Formula	Space group	System	measured	Theory	Result
Ca2SBr2	R-3m	-	-	r²SCAN+rVV10	density 3.22 g/cm³; energy above competing phases 9 meV/atom; cohesive energy 4.46 eV/atom
CuO₅TeTi	P2₁/c	-	-	r²SCAN+rVV10	density 5.62 g/cm³; cohesive energy 5.08 eV/atom
B₆PtZr₄	Cmmm	-	-	r²SCAN	density 8.02 g/cm³; energy above competing phases 69 meV/atom; cohesive energy 6.98 eV/atom; states at Fermi level 0.22 per eV per atom
Fe₂Mg₆Ni₃O₁₂	C2/m	-	-	r²SCAN+U	density 4.71 g/cm³; energy above competing phases 42 meV/atom
Cs2AgAlAs2	P42/m	-	-	r²SCAN+rVV10	density 4.74 g/cm³; energy above competing phases 36 meV/atom; cohesive energy 3.01 eV/atom
cobalt pentlandite (Co₉S₈)	-	-	density 5.321 g/cm³ (pycnometry), cohesive energy 4.23 eV per atom	r²SCAN	density 5.69 g/cm³; cohesive energy 4.32 eV/atom; states at Fermi level 0.298 per eV per atom
Al₅Be₂₀Co₄V	I-4	-	-	r²SCAN	density 3.69 g/cm³; energy above competing phases 41 meV/atom; cohesive energy 4.18 eV/atom; states at Fermi level 0.21 per eV per atom
C₂HfZr₃	R-3m	spin-unpolarized	-	r²SCAN	density 7.72 g/cm³; cohesive energy 7.16 eV/atom; states at Fermi level 0.531 per eV per atom
H₂Mo₄N	Pbam	-	-	r²SCAN	density 9.31 g/cm³; energy above competing phases 47 meV/atom; cohesive energy 4.72 eV/atom; states at Fermi level 0.39 per eV per atom
AlO₄P	I-42m	-	AlO4P (P3121): density 2.57 g/cm³ (printed as specific gravity)	r²SCAN	density 2.73 g/cm³; energy above competing phases 352 meV/atom; cohesive energy 5.57 eV/atom
CY₅	P-3m1	-	-	r²SCAN	density 4.44 g/cm³; energy above competing phases 3 meV/atom; cohesive energy 4.91 eV/atom; states at Fermi level 0.63 per eV per atom
Ho₂O₁₂S₃	P2/c	-	Ho2O12S3 (phase not stated): density 3.83 g/cm³ (296 K, sample not very pure, pycnometry)	r²SCAN+rVV10	density 4.70 g/cm³; energy above competing phases 55 meV/atom
AlBi₂O₅	Pmc2₁	-	-	r²SCAN+rVV10	density 8.24 g/cm³; cohesive energy 4.75 eV/atom
NiBF6	P-1	-	-	r²SCAN+U	density 3.11 g/cm³; energy above competing phases 10 meV/atom
FSiSn	P2/c	spin-unpolarized	-	r²SCAN+rVV10	density 4.53 g/cm³; cohesive energy 4.39 eV/atom; states at Fermi level 0.147 per eV per atom
AgO₂Ti	P2/m	-	-	r²SCAN+U	density 6.01 g/cm³; energy above competing phases 57 meV/atom; states at Fermi level 0.10 per eV per atom
HgReO3	I4mm	-	-	r²SCAN+rVV10	density 8.94 g/cm³; energy above competing phases 103 meV/atom; cohesive energy 4.78 eV/atom; states at Fermi level 0.28 per eV per atom
Mn₂NbSn	Fm-3m	-	-	r²SCAN+rVV10	density 8.15 g/cm³; energy above competing phases -12 meV/atom; cohesive energy 4.44 eV/atom; states at Fermi level 0.38 per eV per atom
GaLaO₅Tc	Pbam	-	-	r²SCAN	density 6.43 g/cm³; energy above competing phases -42 meV/atom; cohesive energy 5.94 eV/atom
C₆CrGa₅Nb₁₂	Cm	-	-	r²SCAN	density 7.65 g/cm³; energy above competing phases 76 meV/atom; cohesive energy 6.36 eV/atom; states at Fermi level 0.32 per eV per atom
OTi₁₂Zr₆	R-3m	-	-	r²SCAN	density 5.37 g/cm³; energy above competing phases 70 meV/atom; cohesive energy 5.16 eV/atom; states at Fermi level 0.88 per eV per atom
Ca₂PdSi	Pmc2₁	spin-unpolarized	-	r²SCAN	density 3.77 g/cm³; cohesive energy 3.92 eV/atom; states at Fermi level 0.415 per eV per atom
As₄Ba₃Ni₃	C2/c	-	-	r²SCAN	density 5.98 g/cm³; energy above competing phases 25 meV/atom; cohesive energy 4.04 eV/atom; states at Fermi level 0.42 per eV per atom
ScW	P4/nmm	-	-	r²SCAN	density 9.42 g/cm³; energy above competing phases 91 meV/atom; cohesive energy 5.91 eV/atom; states at Fermi level 0.66 per eV per atom